First-principles data

amorphous GaZnO_x (Ga/Zn = 1/5), O atom (bonded to 4 Zn; 3.70 Å from the defect) (the lower in coupling of 2 such) at interstitial H (charge -1; as a hydroxyl; nearest metals Zn at 2.3 Å, Zn at 2.4 Å, Ga at 2.5 Å, Zn at 2.5 Å and Zn at 2.6 Å) by r2SCAN (remark: such values missed their lab check; a learned potential made the glass; it may ionize in a larger cell; metals trap two of the electrons, and in HSE06 such forms are almost never as stable as charge +1; includes a lasting rearrangement of the glass) → ¹⁷O NMR quadrupolar coupling parameter C_Q -2.39 MHz, quadrupolar asymmetry parameter ηQ 0.58